Computed values

- CsRbAu2 (R-3m), compare: mixture: PBEsol electronic band gap from the PBE functional revised for solids (PBEsol) 1.97 eV